Computed values

Task: estimate the r²SCAN+rVV10 result for fluorinated α-Al2O3(0001), with 15.3 bridging F per nm², after adsorbing 4.4 HF per nm² (1.37 nm² cell) (remark: a rebuilt layer, which a real surface needn't reach; from a provisional projection).
Answer: mean ICOHP of the intact back bonds to F before the modification (lifted surface Al bonded to 3 F of the added atoms) -5.74 eV and mean ICOHP of the intact back bonds to F after the modification (lifted surface Al bonded to 3 F of the added atoms) -5.12 eV

Q: What does r²SCAN+rVV10 give for the short-circuited Mo(110)/Pca2_1-Hf0.5Zr0.5O2(001)/Mo(110) heterostructure (8 cation planes thick, ordered alloy, bcc Mo strained to fit the film, abrupt single-domain model, polarization counted from cubic fluorite, with 1/2 O removed and 1/2 F added for each outermost cation at its top interface, polarized toward the top interface, planes counted from the interface that the polarization points away from) (remark: not checked against measurements)?
A: The cation ⟨q_Bader⟩ in cation layer 7 is 2.66 e and the cation ⟨q_Bader⟩ in cation layer 8 is 2.20 e.

Task: estimate the B2GP-PLYP-D3(BJ)//ωB97X-D3(BJ) result for the gas-phase dissociative ionization e⁻ + AlH(OiPr) → Al(OiPr)⁺ + H + 2 e⁻ (remark: not checked against measurements).
Answer: thermodynamic threshold energy at 0 K 9.86 eV

Task: estimate the HSE06 ΔSCF on r²SCAN geometries result for an In atom (with a share of the trapped electrons; neighbours O at 2.22, 2.26, 2.30, 2.34 and 2.35 Å; nearest metal Zn at 2.60 Å; 2.82 Å from the defect) at interstitial H (charge -1; as a hydroxyl; nearest metals Zn at 2.5 Å, In at 2.8 Å, In at 2.8 Å, Ga at 3.0 Å and Ga at 3.1 Å) in amorphous phase of In-Ga-Zn-O with 4:1:1 cation stoichiometry (remark: not checked against measurements; a learned potential made the glass; it may ionize in a larger cell; metals trap two of the electrons, and in HSE06 such forms are almost never as stable as charge +1; without the cell's charged background, about 0.2 eV higher per unit of positive charge).
Answer: core-electron binding energy shift ΔCEBE of In 3d from the In mean in the defect-free film -0.58 eV

Q: What does hybrid DFT (HSE06) give for AlN (wurtzite), Li content 16.7% and Ta content 16.7% of cation sites (fully relaxed, single Al32Li8Ta8N48 SQS) (remark: not checked against measurements)?
A: The lattice constant a is 3.224 Å and the unit-cell edge c is 4.833 Å.

Task: estimate the LAK on r²SCAN geometries result for SiGe (F-43m) at 6.25% Pb occupancy of the Ge site (1.5×10²¹ Pb atoms per cm³) (ordered alloy, periodic dopants in charge state q = 0, undoped lattice parameters from r2SCAN, w/o SOC) (remark: not checked against measurements).
Answer: position of the L conduction-band minimum relative to Ec before doping 0.450 eV and doping-induced change in the conduction valley offset EL − Ec 0.021 eV

Q: What does transition-state theory on HSE06-D3(BJ)//r²SCAN+rVV10 give for the reaction Ru(tmm)(CO)3 → Ru(tmm)(CO)2* + CO (Ru(tmm)(CO)3 = tricarbonyl(trimethylenemethane)ruthenium) at a full inhibitor layer of acetylacetone (enol) (bound by Hacac + OH* → C5H7O2* + H2O; 2.8 per nm²) on Cu2O(100) with 5.6 bridging OH/nm² (model of native copper oxide) (10 Pa gas pressure, 1.43 nm² cell) (remark: not checked against measurements; a higher saddle may lie on the way; from a constrained structure, not a true saddle; the constraint may raise the top; with estimated vibrations)?
A: The log10 of the surface reaction rate constant relative to the adsorbed state, k in s⁻¹, T = 250 °C is -19.0.

Q: What does r²SCAN on r²SCAN+rVV10 geometries give for a C atom (in C2H6N; bonded to 3 H and N; one of 2 alike) of the adsorbed product of the step SiMe3(NMe2) → SiMe3* + NMe2* on clean β-Ga2O3(010) surface (at a coverage of 0.73/nm²) (remark: the surface is metastable, as it has a lower form; the product may have lower forms)?
A: The ground-state partial charge on C from Bader analysis is 0.37 e, the Bader charge of C with the core hole (hole charge included) is -0.80 e, the number of electrons gained by the adsorbate on core-hole formation from Bader analysis, which overestimates the charge transfer is 0.21 and the difference between the highest and lowest initial-state C 1s shifts of like atoms is 0.13 eV.

Q: What does rev-vdW-DF2 give for AlH3(N(CH3)3)(a) → AlH2(N(CH3)3)(a) + H(a) on CoAl (110) with Al/Co termination (remark: it probably has a faster way to split)?
A: The r(Al···H) of the scissile bond in the transition structure is 2.31 Å, the absolute value of the transition-state imaginary frequency, frozen slab is 397 cm⁻¹, the q_ads(TS), net Bader charge is 0.44 e and the zero-point energy contribution to the forward activation barrier is -0.05 eV.

Task: estimate the PBE0-D3(BJ)//ωB97X-D3(BJ) result for the gas-phase protolysis RuCp2 + HCl → RuCpCl + CpH (remark: the same calculation in ωB97M-V missed its lab check on activation energies; the saddle lies below the separated products).
Answer: ΔH‡ (298 K, singlet path, vs. separated reactants) 143.4 kJ/mol

Task: estimate the r²SCAN-D4//rev-vdW-DF2 result for the sublimation 1/2 Al2(C7H17N2O)2(Me)4(s) → AlC9H23N2O(g) (C7H17N2O has SMILES CN(C)CC([O-])CN(C)C) (molecular crystal, space group P-1, 1 formula unit per primitive cell, hypothetical packing copied from the In analogue, an ordered model of a disordered crystal) (remark: the same calculation in rev-vdW-DF2 missed its lab check on differences between like compounds).
Answer: magnitude of the static lattice energy (vibrations neglected) 130.5 kJ/mol and ΔH_subl at 298 K (est., static energy less 2RT) 125.6 kJ/mol

Q: What does PBE0-D3(BJ)//ωB97X-D3(BJ) give for gaseous NiF (name: nickel monofluoride) (remark: not checked against measurements; a ground state's spin is unsure; not a one-electron transition, so may not be a spectrum's first strong band)?
A: The vertical detachment energy (VDE) of the anion is 1.60 eV.

Task: estimate the transition-state theory with Eckart tunneling on ωB97M-V//ωB97X-D3(BJ) result for the gas-phase reaction MoOF4 + SiCl(OSiH3)3 → Mo(OSi(OSiH3)3)ClF4 (second reactant: a molecular model of a chloride; surface modeled: silica) (remark: not checked against measurements).
Answer: log10 of the bimolecular rate constant in cm³/(molecule·s) at 100 °C (high-pressure limit) -34.0, log10 of the bimolecular rate constant in cm³/(molecule·s) at 200 °C (high-pressure limit) -30.3, log10 of the bimolecular rate constant in cm³/(molecule·s) at 300 °C (high-pressure limit) -27.9 and log10 of the bimolecular rate constant in cm³/(molecule·s) at 400 °C (high-pressure limit) -26.1

Q: What does detailed balance with unit sticking on optB88-vdW//rev-vdW-DF2 give for Al/Sc-terminated Al3Sc(111) with adsorbed Al(C2H5)Cl2 (remark: the same calculation in rev-vdW-DF2 missed its lab check on binding energies)?
A: The log10(kd/s⁻¹) for desorption at 200 °C is -1.9, the log10(kd/s⁻¹) for desorption at 300 °C is 1.4 and the log10(kd/s⁻¹) for desorption at 400 °C is 3.7.

Q: What does ωB97X-D3(BJ) give for the gas-phase reaction CH3CH2SH + SiCl(OSiH3)3 → HCl + Si(OSiH3)3(SCH2CH3) (second reactant: a molecular model of a chloride; surface modeled: silica)?
A: The distance between the newly bonded H and Cl atoms in the first product is 1.28 Å, the MBO(H–Cl) for the new bond in the first product is 0.99, the new Si–S bond length in the second product is 2.11 Å, the MBO of the newly formed Si–S bond in product 2 is 1.16 and the Hirshfeld net atomic charge on the silicon atom at the site of reaction in the second product is 0.52 e.

Q: What does r²SCAN+rVV10 on rescaled rev-vdW-DF2 geometries give for Mo in place of one Cu atom in the top plane of the Cu(111) surface (remark: the same calculation in rev-vdW-DF2 missed its lab check on pure metals; magnetic, but relaxed without spin)?
A: The formation energy of substitutional Mo on the Cu site (referenced to the elemental solids) is 2.37 eV and the E_segr from a like site at 4.1 Å depth to this site (negative if exothermic) is 0.35 eV.

Task: estimate the transition-state theory with Eckart tunneling on ωB97M-V//ωB97X-D3(BJ) result for the gas-phase abstraction pathway from Al(CH3)2Cl + H to Al(CH2)(CH3)Cl + H2.
Answer: log10 of the reaction efficiency k/k_coll at 100 °C in the high-pressure limit -6.3, log10 of the reaction efficiency k/k_coll at 200 °C in the high-pressure limit -5.5, log10 of the reaction efficiency k/k_coll at 300 °C in the high-pressure limit -4.9 and log10 of the reaction efficiency k/k_coll at 400 °C in the high-pressure limit -4.4

Q: What does rev-vdW-DF2 give for Co/Si-terminated CoSi(100) with adsorbed CH3C(CH)N?
A: The nearest-neighbour C_ads–Si_surf distance is 1.89 Å, the nearest-neighbour C_ads–Co_surf distance is 2.06 Å, the nearest-neighbour N_ads–Si_surf distance is 1.88 Å, the nearest-neighbour N_ads–Co_surf distance is 1.96 Å, the d_C–H of the adsorbed species is 1.10 Å and the longest C-C bond length in the adsorbate is 1.50 Å.

Task: estimate the DFT (r2SCAN) result for an O atom (bonded to 3 In at 2.08 to 2.25 Å) in amorphous phase of In-Ga-Zn-O with 10:1:1 cation stoichiometry (melt-quench model no. 4, without defects) (remark: such values missed their lab check; a learned potential made the glass).
Answer: ¹⁷O quadrupole coupling C_Q (eQV_zz/h) 3.75 MHz and quadrupole asymmetry parameter η 0.09

Q: What does RPBE//rev-vdW-DF2 give for the reaction Ru(cyclo[C(CH(CH3)2)CHCHC(CH2)CHCH])(chd)* → Ru(chd)* + cyclo[C(CH(CH3)2)CHCHC(CH2)CHCH]* on Ru(0001) (chd: 1,3-cyclohexadiene)?
A: The activation barrier relative to the adsorbed reactant is 0.39 eV.

Task: estimate the RPBE//rev-vdW-DF2 result for the reaction 12 TiAl(s) + Al(CH3)2Cl(g) → 13/2 TiAl2(s) + 1/2 TiCl2(s) + 3 TiH2(s) + 2 TiC(s) (remark: this method missed its lab check, putting depositions too far uphill).
Answer: reaction energy from total electronic energies -4.30 eV, ΔG at 200 °C with each gas at 1 bar -2.92 eV, ΔG at 300 °C with each gas at 1 bar -2.57 eV and ΔG at 400 °C with each gas at 1 bar -2.22 eV

Task: estimate the r²SCAN-D4//ωB97X-D3(BJ) result for gaseous Hacnac (name: 4-methylamino-3-penten-2-one).
Answer: adiabatic ionization potential 7.50 eV

Q: What does LAK on r²SCAN geometries give for a Ga atom (bonded to 4 O; 2.41 Å from the defect) at interstitial H (charge -1; as a hydroxyl; nearest metals Ga at 2.4 Å, Ga at 2.5 Å, Zn at 2.6 Å, Zn at 2.7 Å and In at 2.8 Å) in amorphous phase of In-Ga-Zn-O with 1:3:2 cation stoichiometry (remark: such values missed their lab check; a learned potential made the glass; metals trap two of the electrons, and in HSE06 such forms are almost never as stable as charge +1)?
A: The ⁷¹Ga quadrupole coupling C_Q (eQV_zz/h) is -5.7 MHz.

Task: estimate the hybrid DFT (HSE06) result for Ir on In's site in ZnInGaO4 in R3m.
Answer: q_max (stable charge states) 2 e and lowest value of q among the stable charge states 0.00 e